Simulation summary

Compound; Space group; System; Functional; Remark; Result; observed
aluminum hydride(11-20) slab; R-3c; 9.0 Å film; GGA-PBE; -; ionization potential 6.60 eV; -
ilmenite-type LiAsO3; R-3; -; PBE0@PBE; -; theoretical energy band gap 6.53 eV; -
Li8SiGeO8; Amm2; -; MACE-MPA-0 (machine-learned potential); -; "speed of sound (shear waves, polycrystal) 4.414 km s⁻¹; Debye characteristic temperature from elastic data 682.0 K"; -
W3GeSi5; Fmm2; -; GGA-PBEsol; -; "a-axis length 4.555 Å; cell parameter along the b axis 13.66 Å; c-axis lattice parameter 7.875 Å; calculated density 10.36 g/cc; average nearest-neighbour interatomic distance 2.593 Å; shortest interatomic distance d_min 2.578 Å"; -
half-Heusler MnNiAs(110) slab; -; 8.0 Å film; GGA-PBE; -; "density of states N(E) averaged over approximately EF ± 0.2 eV 0.408 states/eV per atom; spin polarization near the Fermi level 62.18 %; maximum atom-resolved spin moment 3.663 μB"; -
tellurium(100) slab; Cmmm; 9.0 Å film; DFT-LDA; doubtful; workfunction 4.91 eV; Te (A8, P3121): work function = 4.73 eV (thermionic)
1T-PtSSe; -; nanosheet, 4 layers; PBE+D3(BJ); doubtful; workfunction 5.60 eV; -
Li4NCl; R-3m; -; PET-MAD-S 1.6 (machine-learned potential); -; formation energy per atom -1.03 eV/atom; -